According to r²SCAN, CeNiAs in P-6m2 has a ρ of 7.78 g cm⁻³.